DFT results

PET-OMat-S (machine-learned potential) predicts that ZrIr2Si (Cmcm) has a frequency of the lowest Γ-point optical mode (negative values denote imaginary frequencies) of 74.82 cm⁻¹.
PBEsol predicts that Ti6Bi2O (C2/m) has an elastic-constant Debye temperature T_D of 286.2 K.
LDA (VWN) predicts that TiTaRu2Al4 (P4mm) has a density of states within about 0.2 eV of the Fermi energy of 0.690 states/eV per atom.
SCAN+rVV10 gives PuGe3 (Pm-3m) (remark: not the ground state; doubtful) a density of states within about 0.2 eV of the Fermi energy of 1.501 states/eV per atom.
OFR2 predicts that PbHgTe2 (C2/m) (C2/m order) has a density of states within about 0.4 eV of the Fermi energy of 0.315 states/eV per atom.
SevenNet-0+D3(BJ) (machine-learned potential) gives Cd4HgS4Te (Cm) a frequency of the lowest Γ-point optical mode (negative values denote imaginary frequencies) of 25.92 cm⁻¹.
MACE-MPA-0 (machine-learned potential) gives PbMgS2 (Pmmn) an enthalpy of formation of -0.88 eV atom⁻¹.
PBEsol predicts that Cs2NaVI6 (P-3m1) ([1-100]–[0001] shear strain: +1.5%) has a calculated E_g of 0.00 eV.
r2SCAN gives RbSrSb (P63/mmc) a bulk elastic modulus of 26 GPa.
vdW-DF2 gives MgNiN (P4/mmm) a V/N of 12.4 Å³ per atom.
PET-OMat-S (machine-learned potential) gives LuFeSi (P-62m) a frequency of the lowest Γ-point optical mode (negative values denote imaginary frequencies) of 91.45 cm⁻¹.
r2SCAN predicts that TiTa2MoO6 (R3) has a reflectivity at 589 nm of 41.43 %, a refractive index at 589 nm of 3.132, an extinction coefficient at 589 nm of 2.077, a refractive index at 193 nm of 2.049 and an extinction coefficient at 193 nm of 0.786.
r2SCAN gives MgAlInHfO6 (R3) (remark: doubtful) a directional harmonic mean hole mass ⟨1/m_h*⟩⁻¹ of 3.045 m0.
PBEsol predicts that LiNbCoAl (F-43m) (-2.4% [110] uniaxial strain) has a photon energy at which the absorption coefficient reaches 10 μm⁻¹ of 1.225 eV, a reflectivity at 589 nm of 67.37 %, a refractive index at 589 nm of 5.428, an extinction coefficient at 589 nm of 5.023, a refractive index at 193 nm of 1.746 and an extinction coefficient at 193 nm of 2.508.
PBEsol gives Cs2La2TeSe3 (P3m1) (under biaxial strain of +2% in the (11-20) plane) a V/N of 37.3 Å³ per atom.
rev-vdW-DF2 predicts that silver tricyanomethanide (Ima2) (under biaxial strain of -0.8% in the (010) plane) has a V/N of 15.3 Å³ per atom.
r2SCAN predicts that MgCdZnSe3 (P63mc) (external pressure of 6 GPa) has an electron effective mass of 0.15 m0.
r2SCAN gives V3W6Mo2 (C2/m) a length of lattice vector a of 27.98 Å, a cell parameter along the b axis of 4.392 Å, a c lattice constant of 2.715 Å, a density ρ of 14.44 g/cm³, an average distance from each atom to its closest neighbor of 2.675 Å and a conventional-cell β of 93.68 deg.
HSE12s gives CoNi12Ag3 (P4/mmm) (remark: doubtful: the cells may be in different spin or electronic states, so their differences needn't come from the stated change) a net spin moment of 0.72 Bohr magnetons per atom.
r2SCAN gives lithium hexahydridoplatinate(IV) (Fm-3m) (+1% [110] uniaxial strain) a V/N of 8.2 Å³ per atom.
rVV10 gives C10H22MnN4O16P4 (P-1) (external pressure of 7.5 GPa) a largest on-site spin moment of 4.247 μ_B.
r2SCAN+rVV10 predicts that TaSn2PtTe8 (P3m1) has an enthalpy of formation of -0.24 eV atom⁻¹.
r2SCAN predicts that CuAu-ordered InGaSb2 has an enthalpy of formation of -0.22 eV atom⁻¹.
LDA predicts that AgFe2SbTe4 (I-42m) (remark: not the ground state; doubtful: it includes the strain energy of another functional's geometry) has an enthalpy of formation of 0.40 eV atom⁻¹.
r2SCAN gives Li5HF4 (C2/m) an electron effective mass of 0.88 m0.
PET-OMat-S+D3(BJ) (machine-learned potential) predicts that C18H4Cl4As4S4 (P-1) (+3% [001] uniaxial strain) has a strain energy per atom of 1.495 meV/atom and a stress along the uniaxial loading direction (positive for tension) of 1.105 GPa.
BEEF-vdW predicts that Mg2Gd3Cd (Cmmm) has a net spin moment of 3.78 Bohr magnetons per atom.
PET-OMat-S+D3(BJ) (machine-learned potential) predicts that molybdenum hexafluoride (Im-3m) (external pressure of 6 GPa) has a second-order elastic constant C11 of 144.8 GPa, a second-order elastic constant C12 of 11.17 GPa and a second-order elastic constant C44 of -11.63 GPa.
HSE06 predicts that K2NaLaF6 (I4/m) has a calculated E_g of 8.19 eV.
PBEsol predicts that Ni5Cu2Au2 (Immm) (under biaxial strain of +2% in the (001) plane) (remark: doubtful) has a strain energy per atom of 9.403 meV/atom.
HSE06+D3 predicts that In2Al5GaTe4S4 (Cm) (+2.4% biaxial strain in the (100) plane) has a V/N of 28.2 Å³ per atom.
PBEsol gives Co2Mn (I4/mcm) a net spin moment of 0.84 Bohr magnetons per atom.